When H2 adsorbed on amorphous Si3N4 with 4.3 NH2 and 4.3 NH per nm², carrying the product of N-H* + Mo(NMe2)4 → N-Mo(NMe2)3* + HNMe2 (1.16 nm² cell) is calculated with rev-vdW-DF2//r²SCAN+rVV10 (remark: not checked against measurements; one patch of a glass that a learned potential made; the reference surface relaxed to a lower form; the slab has a lower form), the energy change on adsorption of the intact molecule (negative if bound) is -0.06 eV.
We ran optB88-vdW//r²SCAN+rVV10 on trimethoxy(propyl)silane adsorbed on pristine Mo(110) (1.12 nm² cell) (remark: not checked against measurements; the adsorbed molecule has a nearly broken bond) and found that its energy change on adsorption of the intact molecule (negative if bound) is -1.78 eV.
When tris(cyclopentadienyl)lanthanum adsorbed on amorphous SiO2 surface with an OH density of 4.1 nm⁻² (1.45 nm² cell) is calculated with rev-vdW-DF2//r²SCAN+rVV10 (remark: not checked against measurements; one patch of a glass that a learned potential made; the slab has a lower form), the energy change on adsorption of the intact molecule (negative if bound) is -1.40 eV.
When MoO2Cl2 adsorbed on a full inhibitor layer of butanethiol (bound by BuSH + OH* → C4H9S* + H2O; 4.1 per nm²) on amorphous MoO3 with 4.1 OH/nm² (model of the native oxide on Mo) (1.46 nm² cell) is calculated with rev-vdW-DF2//r²SCAN+rVV10 (remark: not checked against measurements; one patch of a glass that a learned potential made), the energy change on adsorption of the intact molecule (negative if bound) is -0.51 eV.
We ran r²SCAN+rVV10 on ZrCl4 adsorbed on amorphous HfO2 with 6.7 OH per nm² (1.19 nm² cell) (remark: not checked against measurements; includes a surface proton's move; one patch of a glass that a learned potential made) and found that its energy change on adsorption of the intact molecule (negative if bound) is -2.75 eV.
We ran rev-vdW-DF2//r²SCAN+rVV10 on MoCl5 adsorbed on a full inhibitor layer of aniline (bound by aniline → C6H6N* + ½ H2; 1.9 per nm²) on bare Ru(0001) (1.57 nm² cell) (remark: not checked against measurements; its electronic state is in doubt; the inhibitors move aside, over an unknown barrier) and found that its energy change on adsorption of the intact molecule (negative if bound) is -3.86 eV.
We ran r²SCAN+rVV10 on tricarbonyl(trimethylenemethane)ruthenium adsorbed on a full inhibitor layer of ethanol (bound by EtOH → C2H5O* + ½ H2; 6.7 per nm²) on TiN (100), bare (1.78 nm² cell) (remark: not checked against measurements; its electronic state is in doubt) and found that its energy change on adsorption of the intact molecule (negative if bound) is -0.41 eV.
We ran r²SCAN+rVV10 on MoCl5 adsorbed on a full inhibitor layer of 1,3-dimethylimidazol-2-ylidene (bound by IMe → C5H7N2* + ½ H2; 3.4 per nm²), less one molecule per cell, on pristine W(110) (1.48 nm² cell) (remark: not checked against measurements) and found that its energy change on adsorption of the intact molecule (negative if bound) is -4.65 eV.